Calculated properties

According to r²SCAN, Cu substituting for Ni in IrNi2 (space group I4/mmm) (1 in 18) has an electronic DOS in a window of about ±0.4 eV centered on the Fermi energy of 1.511 states/eV per atom.
At the PBEsol level, Co replacing Ni (CoNi) (5-fold site) in orthorhombic La2Ni3ZnSi4 (space group C222, #21) (1 out of 9) shows an electronic DOS in a window of about ±0.4 eV centered on the Fermi energy of 0.474 states/eV per atom.
At the HSE06 level, rhombohedral Sc4HfN4 (space group R-3m, #166) shows an electronic DOS in a window of about ±0.4 eV centered on the Fermi energy of 0.295 states/eV per atom.
According to r²SCAN, cubic Nb6WRh (space group Pm-3, #200) has an electronic DOS in a window of about ±0.4 eV centered on the Fermi energy of 0.941 states/eV per atom.
At the LDA level, a neutral Sn-site vacancy (VSn) (4-fold site) in cubic Co3Sn7 (space group Im-3m, #229) (40-atom supercell) shows an electronic DOS in a window of about ±0.4 eV centered on the Fermi energy of 0.486 states/eV per atom.
At the HISS level, orthorhombic CoGa2 (space group Cmcm, #63) shows an electronic DOS in a window of about ±0.4 eV centered on the Fermi energy of 0.200 states/eV per atom.
At the r2SCAN+rVV10 level, hexagonal MgHfNi (space group P-62m, #189) shows an electronic DOS in a window of about ±0.4 eV centered on the Fermi energy of 0.747 states/eV per atom.
According to PBEsol, tetragonal Hf2IrRhCo2Ga2 (space group P-4m2, #115) has an electronic DOS in a window of about ±0.4 eV centered on the Fermi energy of 0.532 states/eV per atom, a degree of spin polarisation around EF of 16.06 %, a largest single-site spin moment (m_max) of 0.872 Bohr magnetons and a ΔH_mix relative to HfRhCoGa (F-43m) and HfIrCoGa (F-43m) of -0.437 meV/atom.
According to PBEsol, In replacing Hf (InHf) (8-fold site) in hexagonal Hf5Ge3 (space group P63/mcm, #193) (1 out of 20) has an electronic DOS in a window of about ±0.4 eV centered on the Fermi energy of 0.541 states/eV per atom.
At the r2SCAN+rVV10 level, a neutral Al-site vacancy (VAl) (14-fold site) in orthorhombic CoNi2Cu3Al6 (space group Cmmm, #65) (24-atom supercell) shows an electronic DOS in a window of about ±0.4 eV centered on the Fermi energy of 0.344 states/eV per atom, a degree of spin polarisation around EF of -7.24 %, a total spin moment ms of the cell of 1.768 Bohr magnetons and a largest single-site spin moment (m_max) of 0.952 Bohr magnetons.
According to mBEEF, a neutral W-site vacancy (VW) (site 1 of 2) in hP16-WB3 (48-atom supercell) has an electronic DOS in a window of about ±0.4 eV centered on the Fermi energy of 0.254 states/eV per atom.
According to LDA, Se substituting for As in InB2P2As (space group P3m1) (1 in 4) has an electronic DOS in a window of about ±0.4 eV centered on the Fermi energy of 0.208 states/eV per atom.
According to r²SCAN, Y2FeGa6 (space group Fm-3m) has an electronic DOS in a window of about ±0.4 eV centered on the Fermi energy of 0.371 states/eV per atom, a degree of spin polarisation around EF of -28.85 %, a largest single-site spin moment (m_max) of 2.391 Bohr magnetons and an orbital contribution to the magnetic moment of the most magnetic element of 0.062 Bohr magnetons.
At the PBEsol level, Y4CoGa3 (space group Pmm2) shows an electronic DOS in a window of about ±0.4 eV centered on the Fermi energy of 0.961 states/eV per atom.
According to r²SCAN, a neutral Pd-site vacancy (VPd) in rhombohedral SrPdZnGa (space group R3m, #160) (32-atom supercell) has an electronic DOS in a window of about ±0.4 eV centered on the Fermi energy of 0.457 states/eV per atom.
According to GFN1-xTB (tight binding), Se replacing S (SeS) (site 3 of 4) in hexagonal TaNb2WS8 (space group P-6m2, #187) (1 out of 32) (remark: doubtful: the cells may differ in a second way, such as a distortion that only some of them made, so their differences needn't come from the stated change) has an electronic DOS in a window of about ±0.4 eV centered on the Fermi energy of 0.670 states/eV per atom.
According to r²SCAN, monoclinic Sc6SiSe5 (space group C2/m, #12) has an electronic DOS in a window of about ±0.4 eV centered on the Fermi energy of 0.454 states/eV per atom.
According to PBEsol, Al replacing In (AlIn) in tetragonal BaAg3In4 (space group P4/mmm, #123) (Al doping level: 12.5%) has an electronic DOS in a window of about ±0.4 eV centered on the Fermi energy of 0.456 states/eV per atom.
According to PBEsol, W substituting for Ti (13-fold site) in ZrTi3Ru2 (space group P4/mmm) (1 in 12) has an electronic DOS in a window of about ±0.4 eV centered on the Fermi energy of 0.723 states/eV per atom.
According to LDA, triclinic TiNb4WC4 (space group P-1, #2) has an electronic DOS in a window of about ±0.4 eV centered on the Fermi energy of 0.432 states/eV per atom.
According to PBEsol, Ni replacing In (NiIn) in TiAl3-type Pd3In (space group I4/mmm, #139) (1 out of 8) has an electronic DOS in a window of about ±0.4 eV centered on the Fermi energy of 0.833 states/eV per atom, a degree of spin polarisation around EF of -8.85 %, a total spin moment ms of the cell of 0.918 Bohr magnetons and a largest single-site spin moment (m_max) of 0.668 Bohr magnetons.
At the v2-sregTM level, S replacing N (SN) (next to 3 Ta and 3 W) in hexagonal TaW3N4 (space group P-6m2, #187) (1 out of 16) shows an electronic DOS in a window of about ±0.4 eV centered on the Fermi energy of 0.436 states/eV per atom.
At the PBEsol level, a neutral Ni-site vacancy (VNi) (site 2 of 5) in tetragonal CrNi14Cu (space group P4/mmm, #123) (32-atom supercell) shows an electronic DOS in a window of about ±0.4 eV centered on the Fermi energy of 1.481 states/eV per atom, a degree of spin polarisation around EF of -31.73 %, a total spin moment ms of the cell of 14.92 Bohr magnetons and a largest single-site spin moment (m_max) of 1.032 Bohr magnetons.
At the HSE12s level, Sr2PdZnAl6 (space group R-3) shows an electronic DOS in a window of about ±0.4 eV centered on the Fermi energy of 0.238 states/eV per atom.
At the BEEF-vdW level, In replacing Sn (InSn) in tetragonal Ag2CuSnS4 (space group I-4, #82) (1 out of 4) shows an electronic DOS in a window of about ±0.4 eV centered on the Fermi energy of 0.645 states/eV per atom.
According to r²SCAN, W replacing Ti (WTi) in tetragonal TiMnCu4Ga2 (space group P4/mmm, #123) (1 out of 4) has an electronic DOS in a window of about ±0.4 eV centered on the Fermi energy of 0.333 states/eV per atom, a degree of spin polarisation around EF of 9.97 %, a total spin moment ms of the cell of 17.43 Bohr magnetons and a largest single-site spin moment (m_max) of 3.962 Bohr magnetons.
According to rVV10, Sb replacing Pt (SbPt) in triclinic TiSnPt2Se8 (space group P-1, #2) (1 out of 4) has an electronic DOS in a window of about ±0.4 eV centered on the Fermi energy of 0.297 states/eV per atom.
According to PBEsol, tetragonal Y2Ru3RhSi4 (space group P-4m2, #115) has an electronic DOS in a window of about ±0.4 eV centered on the Fermi energy of 0.446 states/eV per atom.
At the PBEsol level, tetragonal La2Rh4ZnGa3 (space group P-4m2, #115) shows an electronic DOS in a window of about ±0.4 eV centered on the Fermi energy of 0.498 states/eV per atom.
At the LDA level, a neutral P-on-B antisite defect (PB) in orthorhombic InBPAs (space group Pmm2, #25) (32-atom supercell) shows an electronic DOS in a window of about ±0.4 eV centered on the Fermi energy of 0.173 states/eV per atom.
At the r²SCAN level, In replacing Au (InAu) in rhombohedral Nb3AuN (space group R-3m, #166) (1 out of 7) shows an electronic DOS in a window of about ±0.4 eV centered on the Fermi energy of 0.727 states/eV per atom.
According to SCAN, Pt replacing Pd (PtPd) (site 1 of 3) in tetragonal Ca2Pd4Ga3Si (space group P-4m2, #115) (Pt doping level: 25%) has an electronic DOS in a window of about ±0.4 eV centered on the Fermi energy of 0.461 states/eV per atom.